Calculations on Fr2KBr3 (P-3m1) with r²SCAN+rVV10 yield an average QTAIM charge of Fr of 0.84 e, an average QTAIM charge of K of 0.85 e and an average QTAIM charge of Br of -0.84 e.